Ta2ZnSn (Pmmm), +1.6% biaxial strain in the (001) plane, other dimensions held; DFT (LDA); average DOS within approximately ±0.2 eV of the Fermi level: 0.560 states/eV per atom
Ba (Im-3m); DFT-PBEsol; average DOS within approximately ±0.2 eV of the Fermi level: 1.238 states/eV per atom; average Fermi velocity: 3.655 10⁵ m/s; G_VRH: 6.35 GPa; aggregate Young's modulus Y (VRH): 15.48 GPa; C11: 12.68 GPa; C12: 7.39 GPa; vs expt.: shear modulus = 4.86 GPa, Young's modulus = 12.8 GPa (bcc, 300 K, annealed), C11 = 12.6 GPa (single crystal), C12 = 8 GPa (single crystal)